Calculated properties

InGaZnO4 (amorphous), In atom (with a share of the trapped electrons; neighbours O at 2.20, 2.25, 2.26 and 2.35 Å; nearest metal Zn at 2.76 Å; 1.75 Å from the defect) at an O vacancy (charge 0; the missing O was bonded to 1 In, 1 Ga and 1 Zn; nearest metals In at 1.8 Å, Zn at 1.9 Å, Ga at 2.3 Å, In at 2.9 Å and In at 3.5 Å) by LAK ΔSCF on r2SCAN geometries (remark: not checked against measurements; a learned potential made the glass) -> In 3d BE shift vs. mean In BE of the defect-free film -0.11 eV